compound; space group; method; remark; mixing enthalpy with respect to Pmm2 Ga₃BP₄ and Pmm2 In₃BP₄ [meV atom⁻¹]
InGa2BP4; Pm; r2SCAN+D3(BJ); doubtful: it includes the strain energy of another functional's geometry; 26.27